DFT results

We ran r2SCAN+rVV10 on perovskite SrTiO3:Pb (6 Pb_Sr per 8 f.u.) (one quasi-random cell, stress-free, space group P4mm, pseudocubic axes a ≤ b ≤ c) (remark: not checked against measurements; the cell is polar, so this may be a frozen ferroelectric's response; omits the quantum motion that keeps real SrTiO3 non-polar; includes local shifts around the defects) and found that its formal-charge ionic polarization is 47.3 μC cm⁻².
We ran GGA-PBEsol on the 8-formula-unit perovskite CaTiO3 cell containing 1 In and 1 Nb in place of Ti atoms (lowest arrangement found, stress-free, space group P1, pseudocubic axes a ≤ b ≤ c) (remark: not checked against measurements; the cell is polar, so this may be a frozen ferroelectric's response; includes local shifts around the defects) and found that its formal-charge ionic polarization is 10.7 μC cm⁻².
When perovskite SrTiO3:Ba (4 Ba_Sr per 8 f.u.) (one quasi-random cell, (111) film at -2% biaxial strain, space group Cc, pseudocubic axes a ≤ b ≤ c) is calculated with GGA-PBEsol (remark: not checked against measurements; functionals disagree on whether it's polar; for one orientation of the dopants; the cell is polar, so this may be a frozen ferroelectric's response; omits the quantum motion that keeps real SrTiO3 non-polar; includes local shifts around the defects), the formal-charge ionic polarization is 14.3 μC cm⁻².
When perovskite SrTiO3 with 4 Bi for Sr and 4 Sc for Ti in 8 formula units (one quasi-random cell, stress-free, space group Cc, pseudocubic axes a ≤ b ≤ c) is calculated with GGA-PBEsol (remark: not checked against measurements; the cell is polar, so this may be a frozen ferroelectric's response; omits the quantum motion that keeps real SrTiO3 non-polar; includes local shifts around the defects), the formal-charge ionic polarization is 46.9 μC cm⁻².
When a perovskite SrZrO3 supercell of 8 formula units with 1 Zr replaced by W and 1 Sr removed (lowest arrangement found, stress-free, space group P1, pseudocubic axes a ≤ b ≤ c) is calculated with r2SCAN+rVV10 (remark: not checked against measurements; the cell is polar, so this may be a frozen ferroelectric's response; includes local shifts around the defects), the formal-charge ionic polarization is 6.9 μC cm⁻².